Simulation summary

1H-AlCaSi; PBE; enthalpy of formation -0.39 eV atom⁻¹
Y2UN3 (Immm); r²SCAN; enthalpy of formation -1.82 eV atom⁻¹
InCsO2 (C2/c, no. 15); r²SCAN; enthalpy of formation -1.56 eV atom⁻¹
C8P4S3 (Cm, no. 8); r2SCAN+rVV10; total magnetic moment per atom 0.00 μB per atom
FeO2H2F (C2, no. 5); r²SCAN; largest altermagnetic band splitting 0.52 eV; mean altermagnetic band splitting 0.067 eV; energy of the lowest non-altermagnetic order relative to the lowest altermagnetic order 59.1 meV per magnetic atom
TiAuF6 (Cmmm, no. 65); r²SCAN; mass density 4.97 g cm⁻³; ΔE vs. competing phases 86 meV/atom; E_coh 4.24 eV atom⁻¹
Cu2BiNaO4 (P4/nmm, no. 129); r²SCAN; largest local moment 0.49 Bohr magnetons; Js 0.00 T; energy gain of the FM state over the most stable alternative spin configuration -48 meV per magnetic atom
WSi2N4 (P63/mmc, no. 194); HSE06; calculated minimum direct energy gap 2.98 eV
MnInBr3 (Pnma); r2SCAN+U+rVV10; cell volume per atom 28.3 Å3/atom
LuMoO7I (P-1, no. 2); r2SCAN+D4; total magnetic moment per atom 0.00 μB per atom
NbTi3O8 (P2/m, no. 10); r²SCAN; cell volume per atom 10.8 Å3/atom
dicalcium cuprate (Ca2CuO3) (Immm, no. 71); PBEsol; enthalpy of formation -2.26 eV atom⁻¹
Ta4GdC5 (I4/m, no. 87); r²SCAN; cell volume per atom 11.9 Å3/atom
C5H2NCl5 (P1, no. 1); r2SCAN+D4; calculated minimum direct energy gap 3.35 eV
cubic rubidium lead fluoride; r²SCAN; incompressibility 45 GPa
MnCoZnTe3 (Imm2, no. 44); r²SCAN; cell volume per atom 28.8 Å3/atom
CePO4 (P6222); r2SCAN+U; enthalpy of formation -3.34 eV atom⁻¹; vs experiment: CePO4 (monazite, P21/c): formation enthalpy -464.6 kcal/mol, or -3.358 eV/atom
Tl10Cd2Cs5 (C2/m, no. 12); r2SCAN+rVV10; enthalpy of formation -0.18 eV atom⁻¹
InPt5Si (P4/mmm, no. 123); r²SCAN; calculated bandgap energy 0.00 eV
Ga2PdGd6 (Immm, no. 71); r²SCAN; enthalpy of formation -0.48 eV atom⁻¹
KRa2Nb3O10 (Cmc21); HSE06; calculated bandgap energy 3.82 eV
Ta2Sc2B5C (Cmcm, no. 63); the learned potential PET-MAD, at its own relaxed structure and not DFT's; equilibrium volume predicted by a machine-learned interatomic potential 10.43 Å3/atom; E_f (MLIP energies, MLIP-relaxed geometries) -0.866 eV atom⁻¹; ΔE_MLIP vs. competing phases (all phases MLIP-relaxed) 48 meV/atom
GeV2O4 (Fd-3m, no. 227); r2SCAN+U; mass density 5.29 g cm⁻³; ΔE vs. competing phases 71 meV/atom
yttrium oxide (Y2O3) (R-3, no. 148); diffusion Monte Carlo on cohesion (with LDA's fixed nodes, against r2SCAN); change in cohesive energy on going from DFT to diffusion QMC 0.12 eV atom⁻¹